First-principles data

Crystal, Space group, Theory, Result
HoPtGe, Pnma, r2SCAN meta-GGA, resistivity times mean free path along worst axis 26.4 ×10⁻¹⁶ Ω m²
Sn2Ag2La2Ba, R-3m, r2SCAN meta-GGA, sunlight absorbed by an opaque piece 47 %; daylight through a 10 nm film 18 %; width of hyperbolic range 0.00 eV; mean interband ε2 from 800 to 2500 nm 16
ordered Na0.5Li0.5BeF3, C2/c, r2SCAN meta-GGA, electron mass (normal to the ab plane) 0.66 m_e; electron mass (along b) 0.66 m_e; electron mass (along a) 0.70 m_e
Nb2ScYGe2, P4mm, r2SCAN meta-GGA, log moment slope with log volume 0.27; hydrostatic bulk modulus 112 GPa
LuGdO3, Pnma, r2SCAN meta-GGA, field gradient Vzz (Gd) -21.3 ×10²¹ V/m²; field gradient's asymmetry (Gd) 0.72; quadrupole coupling size (Gd) 654 MHz; highest NQR line (Gd) 354 MHz; field gradient Vzz (Lu) 11.6 ×10²¹ V/m²; field gradient's asymmetry (Lu) 0.50
Tl2NiCo3F12, C2/m, r2SCAN+U, electron mass (along b) 3.5 m_e
Ti2As, Pnma, r2SCAN meta-GGA, mean interband ε2 from 800 to 2500 nm 36
TlV3O12Se2, P6_3, r2SCAN meta-GGA, "electrons per atom (filled shells, Se 4p) 2.0; band centre from the valence band top (filled shells, Se 4p) -4.72 eV; electrons per atom (filled shells, O 2p) 4.8; band centre from the valence band top (filled shells, O 2p) -2.51 eV"
Ag5KF6, C2/m, r2SCAN meta-GGA, electron mass (at 9° from [10−1]) 0.48 m_e; electron mass (at 12° from [101]) 0.57 m_e; electron mass (along b) 0.61 m_e
Ga2Cu2PdNiTi2, P-4m2, r2SCAN meta-GGA, reflectance (450 nm) 42 %; reflectance (550 nm) 42 %; reflectance (633 nm) 44 %; reflectance (650 nm) 45 %
Bi2MoO6, P42/mnm, r2SCAN meta-GGA, electron density of states mass 1.2 m_e; effective density of conduction states at 300 K 3.1e+19 per cm³; distance to the next conduction band 0.00 eV; hole mass 0.41 m_e; hole density of states mass 0.63 m_e; effective density of valence states at 300 K 1.2e+19 per cm³
Al2Au4CuLa, R-3m, r2SCAN meta-GGA, elastic constant (C11) 183 GPa; elastic constant (C12) 93.5 GPa; elastic constant (C13) 77.6 GPa; elastic constant (C33) 143 GPa; elastic constant (C44) 36.8 GPa; elastic constant (C14) -19.9 GPa